DFT results

crystal	space group	method	formation energy [eV per atom]
orthorhombic Sr3TaSb3O	Pnma	r2SCAN+rVV10	-1.42
tetragonal SrLaPb6 intermetallic	P4/mmm	r²SCAN	-0.49
tetragonal lithium zinc gallium sulfide LiZn2GaS4	I-42m	r²SCAN	-1.09
La3InTe6	Pnnm	r2SCAN+rVV10	-1.51
pyrochlore Y2Hf2O7	Fd-3m	HSE	-3.67
tetragonal Ta8Mo intermetallic	I4/mmm	r²SCAN	-0.04
orthorhombic lanthanum rhodium sulfide LaRhS3	Pnma	r2SCAN+rVV10	-1.59
tetragonal LaMg4Tl2 intermetallic	P42/mnm	r²SCAN	-0.25
trigonal Li2In2Sn intermetallic	P-3m1	r2SCAN+rVV10	-0.23
monoclinic RbTlSiS3	C2/m	r2SCAN+rVV10	-1.01
monoclinic SrCaTi2Ge2O10	P21	r2SCAN+rVV10	-2.92
orthorhombic promethium zinc selenide Pm6ZnSe4	Cmcm	r2SCAN+rVV10	-1.61
orthorhombic BaAlO(BO3)	Cccm	r²SCAN	-3.10
La3SbO7	Cmcm	r²SCAN	-3.16
monoclinic magnesium metaborate (MgB2O4)	C2/c	r2SCAN+rVV10	-2.77
hexagonal BaYCd4 intermetallic	P6/mmm	r²SCAN	-0.39